DFT results

Within DFT-LDA, ordered Hf0.5Ti0.5NiSi0.75Ge0.25 in Cm (remark: doubtful: it includes the strain energy of another functional's geometry) is found to have a mixing enthalpy with respect to R3m HfTiNi2Si2 and R3m HfTiNi2Ge2 of 2.984 meV/atom.